Simulation summary

[r2SCAN] monoclinic SrTeO3 (strontium tellurite) in C2/c, temperature: 300: highest principal lattice thermal conductivity (LTC) at 300 K from an r2SCAN phonon BTE calculation = 1.49 W/(m K), κL (avg., isotopically pure, 300 K, r2SCAN-BTE) = 1.11 W/(m K), 4-phonon to total scattering rate ratio for heat-carrying modes (phonon BTE, r2SCAN, 300 K) = 15.3 %, cutoff MFP giving half of the total lattice thermal conductivity at 300 K by the BTE with the r2SCAN meta-GGA = 23.2 nm, lattice thermal conductivity along the a axis at 300 K from the Boltzmann transport equation with r2SCAN = 0.87 W/(m K), r2SCAN lattice thermal conductivity κL in the b direction at 300 K from the phonon Boltzmann equation = 0.98 W/(m K)